1. Y3Ir2Ga7 (space group Cmmm): DFT (r2SCAN) states at the Fermi level 0.43 per eV per atom
2. PuTc4As2 (space group Cmmm): DFT (r2SCAN) states at the Fermi level 0.26 per eV per atom
3. ScHfRh4Si2 (space group Amm2): DFT (r2SCAN) states at the Fermi level 0.39 per eV per atom
4. FePt4Ag (space group P4/mmm): DFT (r2SCAN) states at the Fermi level 0.59 per eV per atom
5. V10Fe (space group C2/m): DFT (r2SCAN) states at the Fermi level 1.12 per eV per atom
6. ZrPtIn2 (space group Cmcm): DFT (r2SCAN) states at the Fermi level 0.33 per eV per atom
7. CoPt2Al4 (space group R-3m): DFT (r2SCAN) states at the Fermi level 0.18 per eV per atom
8. Ba4PtI3 (space group P2/c): r2SCAN+rVV10 states at the Fermi level 0.15 per eV per atom
9. BaLa(BO3)2 (space group C2/c): DFT (r2SCAN) states at the Fermi level 0.33 per eV per atom
10. LiHf2Al9 (space group P4/mmm): DFT (r2SCAN) states at the Fermi level 0.38 per eV per atom
11. Ti2Ir3Sn2 (space group R3m): DFT (r2SCAN) states at the Fermi level 0.73 per eV per atom
12. Mg14NiZn (space group P-6m2): DFT (r2SCAN) states at the Fermi level 0.33 per eV per atom